First-principles data

[DD-PBE0 on HSE06 geometries] w-aluminum nitride, Ru dopant on an Al site (Ru_Al), charge +2, spin 1/2, about Cs symmetry, nucleus: Al with 4 N at 1.85 to 2.01 Å, 3.03 Å from the atom with the most spin: quadrupole coupling constant C_Q(²⁷Al) = 13.0 MHz, Voronoi spin population of the atom = 0.012 electrons